Calculated properties

Calculations on tetragonal In2CaF4 (I4/mmm) with r2SCAN+rVV10 yield a CBM effective mass of 0.32 m_0. Calculations on Ba2CdN2 (I4/mmm) with MACE-MPA-0 (machine-learned potential) yield a volume per atom of 24.5 Å³ per atom. Calculations on tetragonal SrLaFe2O5 (P4/mmm) with r2SCAN+rVV10 yield a DOS near E_F (about ±0.2 eV) of 0.240 states/eV per atom, a spin polarization near the Fermi level of -63.23 % and a maximum site-projected spin moment of 3.683 μB. Calculations on orthorhombic SnSiO3 (Cmcm) with r²SCAN yield an onset of the high-absorption region (α ≥ 10/μm) of 0.315 eV, a reflectance at 589 nm of 3.193 %, a real part of the complex refractive index at 589 nm of 1.373, an extinction coefficient k at 589 nm of 0.205, a real part of the complex refractive index at 193 nm of 1.982 and an extinction coefficient k at 193 nm of 0.955. When Nb2Pt (P42/mnm) is measured, the band gap is 0 eV (a metal, no gap). Calculations on tetragonal Nb2Pt (I4/mcm) with r²SCAN yield a calculated band gap of 0.00 eV. Calculations on Sr4Sn3O10 (I4/mmm) (+0.8% biaxial strain in the (100) plane) with r2SCAN+rVV10 yield a hole effective mass (harmonic mean over directions) of 1.275 m_0. Calculations on VCu3 (Pmmn) with PBEsol yield a DOS near E_F (about ±0.2 eV) of 0.544 states/eV per atom and an energy difference ΔE with respect to the P4/mmm phase of 82.06 meV per atom. Calculations on Sr2Co3O5 (Cmmm) with PET-OMat-S (machine-learned potential) yield a lowest Γ-point phonon frequency excluding acoustic modes (imaginary reported as negative) of 59.40 1/cm. With PBEsol, we obtain for monoclinic PbMg5Se6 (C2/m) a CBM effective mass of 0.39 m_0. Calculations on Cs2GeBr4 (I4/mmm) with PBEsol yield a ΔE_f of -1.46 eV per atom. With HSE06, we obtain for monoclinic AlBiO3 (C2/m) (+1% biaxial strain in the (001) plane) a calculated minimum direct band gap of 4.116 eV and a median optical transition energy E_med of 7.819 eV. Calculations on Ir3CuAl3 (R3m) with vdW-DF-C09 yield a DOS near E_F (about ±0.2 eV) of 0.633 states/eV per atom.